crystal & space group & case & theory & remark & result \\
\hline
Mg₂In₂Se₃Te₂ & P3̄m1, No. 164 & - & r2SCAN+D3(BJ) & - & mean electron effective mass 0.29 m_e \\
CuPt-ordered Ga₂PAs & - & biaxially strained by -0.5% in the (0001) plane & GFN1-xTB (tight binding) & - & energy relative to the unstrained cell 0.545 meV/atom; mean in-plane stress, positive in tension -0.733 GPa \\
ScTiP & P4/nmm, No. 129 & - & HSEsol & - & calculated band gap 0.00 eV \\
CdZn₃Se₃Te & P3m1, No. 156 & - & PBEsol & - & volume 25.0 Å³/atom \\
FeNi3Al4 & P4/mmm & +1.2% biaxial strain in the (100) plane & HSE06 & - & lowest optical phonon at the zone centre (negative if imaginary) 122.7 cm⁻¹ \\
NiAu₃ & I4/mmm, No. 139 & - & r2SCAN & - & density of states within about 0.2 eV of the Fermi level 0.548 states/eV per atom; mean Fermi velocity 5.672 10⁵ m/s; Drude plasma energy (mean over directions) 6.139 eV; Drude plasma energy (in the basal plane) 6.110 eV; Drude plasma energy (along c) 6.198 eV; resistivity times mean free path, ρλ (mean over directions) 9.187 10⁻¹⁶ Ω m² \\
CsRbMg₂Sb₂ & P4mm, No. 99 & - & PBEsol & doubtful & static dielectric constant 12.5 \\
GdFClI & R3m, No. 160 & - & HSE06+D3(BJ) & - & calculated band gap 3.66 eV \\